{"compound": "Sr3MoO6", "space_group": "C2/m", "system": "at 10 GPa", "method": "evGW@r2SCAN", "calculated smallest direct gap [eV]": 4.947, "median energy of the optical transitions [eV]": 10.51}
{"compound": "monoclinic benzene (C6H6)", "method": "DD-PBE0", "calculated smallest direct gap [eV]": 7.130}
{"compound": "C4H4O2", "space_group": "P21", "system": "at 2 GPa", "method": "DFT-LDA", "calculated smallest direct gap [eV]": 3.315}
{"compound": "Ba2OPo", "space_group": "P4/nmm", "method": "HSE06 hybrid DFT", "calculated smallest direct gap [eV]": 2.461}
{"compound": "Mo2VReS8", "space_group": "Imm2", "system": "+2.4% biaxial strain in the (010) plane, other dimensions held", "method": "optB88-vdW", "calculated smallest direct gap [eV]": 0.789}
{"compound": "BaSrIn4O8", "space_group": "Pm", "system": "at 12 GPa", "method": "LMBJ", "calculated smallest direct gap [eV]": 4.750}
{"compound": "Al6N5P", "space_group": "R3", "method": "WC", "calculated smallest direct gap [eV]": 2.550}
{"compound": "ordered InP0.5As0.5", "space_group": "P-4m2", "method": "HSE06 hybrid DFT", "calculated smallest direct gap [eV]": 0.637}
{"compound": "Y2C3N6", "space_group": "C2/m", "system": "-2.4% biaxial strain in the (001) plane", "method": "HSE06 hybrid DFT", "calculated smallest direct gap [eV]": 3.726}
{"compound": "Pb3CdS4", "space_group": "Amm2", "method": "B1WC", "calculated smallest direct gap [eV]": 1.564}
{"compound": "tetraiodomethane", "space_group": "Fdd2", "method": "DFT-LDA", "calculated smallest direct gap [eV]": 1.175}
{"compound": "pyrite-type SnO2", "space_group": "Pa-3", "system": "+3.38% shear strain between [110] and [001]", "method": "DFT (PBEsol)", "calculated smallest direct gap [eV]": 0.813, "measured": "unstrained SnO2 (tetragonal, P42/mnm): band gap 3.6 eV"}
{"compound": "PbMgZn2Te4", "space_group": "P3m1", "method": "HSE06 hybrid DFT", "calculated smallest direct gap [eV]": 2.041, "median energy of the optical transitions [eV]": 4.910}
{"compound": "Bi2ScS4Cl", "space_group": "C2/m", "method": "LAK", "calculated smallest direct gap [eV]": 2.727}
{"compound": "Ba2SrPbTe4", "space_group": "P2/m", "system": "on the lattice of Ba2SrCaTe4", "method": "HSE06 hybrid DFT", "calculated smallest direct gap [eV]": 2.604}
{"compound": "SrGa2P2", "space_group": "P63/mmc", "method": "HSE06 hybrid DFT", "calculated smallest direct gap [eV]": 1.159}